HfSSe (S-Hf-Se from the top) on SnS<sub>2</sub> in the AbC CbA stacking, sites lettered from the bottom, anions in capitals, strained to a common lattice by rev-vdW-DF2 (remark: not checked against measurements) -> change in electrostatic potential from the bottom vacuum to the top vacuum -33.8 mV
a bilayer of PtSSe (Se-Pt-S from the bottom) on PtSSe (S-Pt-Se from the bottom) in AbC AcB stacking, sites lettered from the bottom, anions in capitals by rev-vdW-DF2 (remark: not checked against measurements) -> change in electrostatic potential from the bottom vacuum to the top vacuum 83.9 mV, interlayer shear phonon frequency with the layers treated as rigid 18.2 cm-1, wavenumber of the rigid-layer breathing mode 26.9 cm-1, site-averaged interlayer electrostatic potential difference φ<sub>upper</sub> − φ<sub>lower</sub> 73.8 mV